Computed values

Q: What does hybrid DFT (HSE06) give for BiTa3O9 (P21/m)?
A: The theoretical band gap is 4.27 eV.

Task: estimate the r²SCAN+rVV10 result for the (0001) surface of CrS2 (P-3m1).
Answer: work function 6.51 eV